Simulation summary

Ru2Al3 (space group I4/mmm), antisite disorder, long-range order parameter 0.75, where 1 is ordered and 0 random, atoms at rest, averaged over directions
functional: PBEsol + Kubo-Greenwood
remark: not checked against measurements; the true value may be far higher, owing to localization; run without spin, though such a defect may be magnetic
residual resistivity: 285 μΩ cm

hcp Ru(0001) / 7.3 Cl atoms per nm² / CsCl-type NiAl(110) junction, listed from the bottom up, matched at 13:7 surface cells, strained by up to 1.1%, close-packed rows parallel
functional: r²SCAN
remark: an idealized interface; a lower structure may exist
mean Bader charge of the interlayer's Cl atoms: -0.73 e
shortest Cl-Al distance: 2.18 Å
shortest Cl-Ni distance: 2.28 Å
shortest Cl-Ru distance: 2.46 Å

interstitial O in a stack of monoclinic HfO₂(010) between TiN(001) electrodes with 7.5 extra O per nm², 2.4 Å inside the electrode from interface 1, 9.4×10¹³ per cm²
functional: r²SCAN
remark: one site in one model; the defect moves or rebonds away from this site; includes a wider rearrangement of the stack; not checked against measurements
formation energy at the electrode's Fermi level (against O2 molecules): -0.70 eV

reaction Rh(acac)* + O* → Rh* + CH3C(O)2CHC(CH3)O* on Rh(211), acac: acetylacetonate
functional: rev-vdW-DF2
remark: this method puts whole depositions too far uphill
reaction energy (each species adsorbed separately): 0.84 eV

gaseous ZrCp(OH), name: (cyclopentadienyl)(hydroxo)zirconium
functional: CCSD(T)//ωB97X-D3(BJ)
remark: not checked against measurements
vertical ionization energy: 5.89 eV
adiabatic ionization energy: 5.86 eV
vertical electron affinity: 0.21 eV

anatase TiO₂:Al (2 Al replacing Ti, 1 O vacancy, 8-formula-unit cell), lowest arrangement found, stress-free, space group P-1
functional: r²SCAN+rVV10
remark: not checked against measurements; the anatase cell is partly reconstructed; a lower form of the anatase cell exists
effective coordination number of Ti: 5.4
largest displacement of Ti from its ideal site: 0.50 Å
largest displacement of O from its ideal site: 1.28 Å

phosphorus-doped oxide (PSG) with 1 P per 8 Si (Si₃₂P₄O₇₄ cell), reaction P=O + H2O → P(OH)-OH of one molecule with one P=O bond, at one 1.45 Å bond picked as typical, with the attacked P bonded to O at 1.45, O at 1.57, O at 1.57 and O at 1.58 Å, and the double bond's O to 1 P
functional: rev-vdW-DF2 on r²SCAN+rVV10 geometries
remark: the same calculation in r2SCAN+rVV10 missed its lab check on reaction energies; the glass is a bond-switching model
reaction energy (from the free gas and the empty glass, negative if favourable): 0.42 eV

β-Si₃N₄ (space group P6₃/m), Si–H complex (Si_N–Hᵢ), charge +1, spin 1/2, on the N site with 3 Si at a mean 1.74 Å, about Cs symmetry, nucleus: Si with 3 N at 1.72 to 1.75 Å and 1 Si at 2.19 Å, 2.19 Å from the atom with the most spin, mean of 2 alike
functional: HSE06
remark: this charge is never the stable one; the isotropic part lacks core polarization
principal ²⁹Si hyperfine value (smallest in size): -19.5 MHz
principal ²⁹Si hyperfine value (middle in size): -20.1 MHz
principal ²⁹Si hyperfine value (largest in size): -32.9 MHz

4H-SiC, interstitial Fe atom (Feᵢ), 4H polytype, charge -1, spin 1/2, about C1 symmetry, nucleus: C with 4 Si at 1.79 to 1.98 Å and 1 Fe at 2.00 Å, 2.0 Å from the atom with the most spin
functional: HSE06
principal ¹³C hyperfine value (smallest in size): -3.17 MHz
principal ¹³C hyperfine value (middle in size): -7.79 MHz
principal ¹³C hyperfine value (largest in size): -11.9 MHz
core-polarization part of the isotropic ¹³C hyperfine coupling: -2.65 MHz

α-quartz SiO₂, Te-for-O substitution (TeO), net spin 1 μB at charge +3 and 2 μB at charge +2
functional: HSE06
remark: it has rearranged away from the named sites; an unsure charge correction
transition level above valence band (+3/+2): 0.63 eV
transition level below conduction band (+3/+2): 7.20 eV

monoclinic ordered Ga₀.₁₂₅Al₀.₈₇₅N (space group Cm), interstitial Co atom (Coᵢ), an ordered alloy
functional: HSE06
remark: a lower state may be missing; this method missed its lab check on levels
zero phonon line (electron capture at charge +2): 3.94 eV
relaxation energy (electron capture at charge +2): 0.78 eV
emission peak if radiative (electron capture at charge +2): 3.16 eV
emission width at 300 K (electron capture at charge +2): 0.61 eV

the gas-phase dissociative electron attachment e⁻ + Nb(OEt)5 → Nb(OEt)4⁻ + OEt
functional: ωB97M-V//ωB97X-D3(BJ)
remark: not checked against measurements; a structure keeps a stray imaginary mode
thermochemical threshold energy at 0 K: 3.12 eV

clean Ru(0001), reaction Hf(NMe2)4 → C8H23HfN4* + H* (by C-H scission; Hf(NMe2)4 = tetrakis(dimethylamido)hafnium) at a full inhibitor layer of iodoethane (bound by EtI → C2H4* + I* + ½ H2; 2.5 per nm²), less one molecule per cell,, 1.57 nm² cell
functional: r²SCAN+rVV10
remark: the inhibitors move aside, over an unknown barrier
Bader charge of the reacting Ru atom at the transition state: 0.07 e
Bader charge of the reacting C atom at the transition state: 0.31 e
Bader charge of the reacting H atom at the transition state: -0.10 e

O vacancy with 2 added H atoms near the amorphous HfO₂/amorphous InGaZn₄O₇ interface, 0.6 Å into the amorphous InGaZn4O7 from interface 1
functional: r²SCAN
remark: one site in one model; shallow levels aren't counted; the passivant doesn't stay bonded at the defect; a nearby site is lower; a lower state of another sort isn't counted
stable charge with the Fermi level at the VBM of amorphous InGaZn4O7: 4 e
stable charge with the Fermi level at the CBM of amorphous InGaZn4O7: 2 e

gas-phase reaction AlMe2(NHiPr) → AlMe2(NH2) + propene
functional: PBE0-D3(BJ)
magnitude of the transition state's imaginary frequency: 1215 cm-1
C-H distance in the transition state (breaking bond): 1.681 Å
N-C distance in the transition state (breaking bond): 1.559 Å
N-H distance in the transition state (forming bond): 1.164 Å

alpha-Al₂O₃, Y-for-Al substitution (YAl), charge +1, spin 1/2, about C1 symmetry, nucleus: O with 3 Al at 1.88 to 1.99 Å, with the most spin
functional: HSE06
principal ¹⁷O hyperfine value (smallest in size): 60.5 MHz
principal ¹⁷O hyperfine value (middle in size): 60.7 MHz
principal ¹⁷O hyperfine value (largest in size): -254 MHz
core-polarization part of the isotropic ¹⁷O hyperfine coupling: 88.4 MHz

Ge4Se3S (space group P-1), Cu on Ge's site, an ordered alloy, on the 2i site with 1 S + 2 Se neighbours at a mean 2.53 Å
functional: r²SCAN+rVV10
unpaired electrons (charge 0): 1
unpaired electrons (charge -1): 0.0
unpaired electrons (charge -3): 0.0
local moment on the Cu atom (charge 0, in its PAW sphere): 0.13 μB

bare W(110), Mo atom (in C5MoO5; bonded to 5 C, and to 4 W of the surface) of the adsorbed product of the step Mo(CO)6 → Mo(CO)5* + CO*, coverage 0.88 per nm²
functional: RPBE ΔSCF on r²SCAN+rVV10 geometries
remark: its lab check passed, but had no case like this; its calibration, in a metal, may not carry over; the product may have lower forms; less sure for a transition metal in a compound
core-level Mo 3d5/2 binding energy (from the Fermi level, calibrated to one measured line): 227.65 eV

Zn/V co-doped rocksalt AlN with 33.3% Zn and 16.7% V on the cation sites, stress-free, one quasi-random Al24Zn16V8N48 cell
functional: PBEsol
remark: not checked against measurements
lattice constant a: 4.159 Å

w-GaN:Sc with Sc at 66.7% of cation sites, stress-free, one quasi-random Sc32Ga16N48 cell, uniform polarization reversal through the layered hexagonal structure
functional: r²SCAN+rVV10
remark: not checked against measurements
switching barrier: 9.3 meV per formula unit
energy of the reversed state relative to the start, with the dopants left in place: 0.7 meV per formula unit

clean Cu(111), reaction [C6H6N]* + HfCp2Cl2 → Cl* + [C6H6N]Hf(C5H5)2Cl (HfCp2Cl2 = dichlorobis(cyclopentadienyl)hafnium) at a full inhibitor layer of aniline (bound by aniline → C6H6N* + ½ H2; 5.4 per nm²), 1.48 nm² cell
functional: rev-vdW-DF2//r²SCAN+rVV10
remark: not checked against measurements; a higher saddle may lie on the way; a surface atom is drawn up, over an unknown barrier; an inhibitor lifts off the surface, over an unknown barrier; an unconfirmed saddle
transition-state energy (relative to the separated reactants): 1.38 eV
activation barrier (from the adsorbed state): 1.80 eV

polar orthorhombic (Pca21) Hf0.5Zr0.5O2 with Se on 3.12% of the anion sites, stress-free, one quasi-random Hf16Zr16O62Se2 cell, single domain, axis 1 the long one and 3 along the polarization as counted from fluorite
functional: HSE06
remark: not checked against measurements
elastic constant C11: 345 GPa
elastic constant C22: 355 GPa
elastic constant C33: 353 GPa
elastic constant C23: 122 GPa
elastic constant C13: 98 GPa
elastic constant C12: 149 GPa

polar orthorhombic (Pca21) HfO₂ with Ba on 6.25% of the cation sites and compensating vacancies on 3.12% of the O sites, stress-free, one quasi-random Hf30Ba2O62 cell, single domain, axis 1 the long one and 3 along the polarization as counted from fluorite
functional: r²SCAN+rVV10
remark: not checked against measurements
piezoelectric constant e33: -1.48 C/m²
piezoelectric constant e31: -1.59 C/m²
piezoelectric constant e32: -1.80 C/m²
piezoelectric constant e15: -0.32 C/m²
piezoelectric constant e24: 0.44 C/m²

gas-phase protolysis Ir(acac)(cod) + HI → Ir(cod)I + Hacac, Hacac: acetylacetone (enol), acac: acetylacetonate, cod: 1,5-cyclooctadiene
functional: ωB97X-D3(BJ)
reaction entropy at 298 K and 1 bar: 55.6 J/(mol K)
zero-point contribution to the reaction enthalpy: 11.5 kJ/mol

polar orthorhombic (Pca21) Hf₀.₅Zr₀.₅O₂ with Ho on 6.25% of the cation sites and compensating vacancies on 1.56% of the O sites, stress-free, one quasi-random Hf15Zr15Ho2O63 cell
functional: PBEsol
remark: not checked against measurements
mean optical permittivity: 5.25

SiH2OC(CF3)(CHC(CF3)(O)) adsorbed on Ir(211)
functional: rev-vdW-DF2
remark: a pose with a barely broken bond is lower; some starts fell apart, so it may be short-lived
net Bader charge on the adsorbate: -0.13 e
work function change on adsorption (one adsorbate per 1.82 nm²): 0.23 eV
highest harmonic wavenumber of the adsorbate: 3062 cm-1

the gas-phase reaction Mo(OiPr)6 + H2O → Mo(OH)(OiPr)5 + iPrOH
functional: transition-state theory on PBE0-D3(BJ)
remark: not checked against measurements; the barrier from the reactants' complex may be much higher
log10 of the rate per molecule in s⁻¹ under 100 Pa of the co-reactant (200 °C): -7.6
log10 of the rate per molecule in s⁻¹ under 100 Pa of the co-reactant (300 °C): -6.1
log10 of the rate per molecule in s⁻¹ under 100 Pa of the co-reactant (400 °C): -5.1

orthorhombic Si₂N₂O (space group Cmc2₁), interstitial H atom (Hᵢ), charge -1, atom: N with 3 Si at 1.69 to 1.98 Å, 3.5 Å from the defect
functional: PBEsol ΔSCF on r²SCAN geometries
remark: such values missed their lab check
core-level N 1s binding-energy shift (relative to the perfect crystal): -1.59 eV

clean Si(001)-2×1, reaction SiH4(g) → SiH3* + H* (dissociative adsorption) at neighbouring atoms of two dimers in one row (bare Si and bare Si), 2.36 nm² cell
functional: r²SCAN+rVV10
remark: not checked against measurements; a state with two lone dangling bonds may have a lower, spin-polarized form
reaction energy (from the separated reactants to the product): -2.14 eV

A15 V₃Ir, r2SCAN structure
functional: HSE06
mean Fermi velocity: 5.95 ×10⁵ m/s

gas-phase addition reaction of MoOF₄ with SiH₄ giving Mo(SiH₃)(OH)F₄
functional: ωB97X-D3(BJ)
remark: a species has a lower, rearranged form
H-Si distance (broken bond, in the product): 3.52 Å
H-Si Mayer bond order (broken bond, in the product): 0.00
Mo-Si distance (new bond in the product): 2.54 Å
Mo-Si Mayer bond order (new bond in the product): 0.87
H-O distance (new bond in the product): 0.97 Å
H-O Mayer bond order (new bond in the product): 0.91

HfO2 (space group Pca21), W on Hf's site, in its lowest form at each charge
functional: HSE06
remark: not checked against measurements
relaxation volume (charge 0): -2.5 Å³